DFT results

crystal  space group  case  observed  theory  incompressibility [GPa]
half-Heusler TaFeSb  #216  -  -  PET-OMat-S+D3(BJ) (machine-learned potential)  177
niccolite (NiAs)  -  pressure: 4 GPa  -  PBEsol  173
half-Heusler MgNiSb  #216  -  -  PBEsol  93
1T-NbTe₂  #164  -  -  PBEsol  41
CuAu-ordered GaAlN₂  #115  -  -  PBEsol  196
LiGa2  Fm-3m  -  -  PET-MAD-S 1.6 (machine-learned potential)  40
SrAlGeH  #156  -1% isotropic strain within the (0001) plane  -  PBEsol  56
SnCdSe₂  #166  -  -  PBEsol  63
CsCl-type PdMg  -  -  -  SevenNet-0 (machine-learned potential)  93
Hf₂ZrC₂N  #107  -  -  PBEsol  261
2H-AlP  -  -  AlP (F-43m): bulk modulus 95 GPa  PBEsol  87
NbTiN2  P-6m2  -  -  PBEsol  315
InScN₂  #156  -  -  PBE  130
rutile SnO₂  #136  +0.75% isotropic strain within the (001) plane  unstrained SnO2 (cassiterite, P42/mnm): bulk modulus 218 GPa (isothermal)  PBEsol  182
B1 KI  -  -  bulk modulus 11.76 GPa (298 K, compressibility)  PBE  11
fcc Ir  #225  pressure: 8 GPa  Ir (fcc, Fm-3m) at ambient pressure: bulk modulus 358 GPa  PET-OMAD-S (machine-learned potential)  419
YGaN₂  #115  -  -  PBEsol  137
NbWMo₂  #225  -  -  r2SCAN  261
IrPd  #123  -  -  PBEsol  294
SrPbW₂O₈  #82  -  -  PET-OMAD-S (machine-learned potential)  70
Ca₂MoWO₈  #82  -  -  PBE  73
Ti₂HfC₃  #139  -  -  PBEsol  254
NbTiMo₂  #225  -  -  PET-MAD-S 1.6 (machine-learned potential)  149
AlB2-type LuB₂  #191  -  -  PBEsol  188
zinc-blende ZnTe  -  pressure: 2 GPa  ZnTe (cubic ZnS type, F-43m) at ambient pressure: bulk modulus 51 GPa (mean cation polyhedral modulus, equals crystal's by symmetry)  PBEsol  60
C  Fd-3m  at 6 GPa  C (diamond, Fd-3m) at ambient pressure: bulk modulus 442 GPa (isothermal)  PET-OMAD-S (machine-learned potential)  448
bcc Na  -  -  bulk modulus 6.4 GPa (bcc)  PBEsol  8
TiCuAl₂  #123  -  -  r2SCAN  127
Mg4Ni3AgSb4  P-43m  -  -  PET-OMAD-S (machine-learned potential)  80
Ta₃NbC₄  #123  -  -  PET-OMat-S (machine-learned potential)  309
ScAl₂GaN₄  #166  -  -  PBEsol  238
NiCuAl  P3m1  -  -  MACE-MPA-0 (machine-learned potential)  131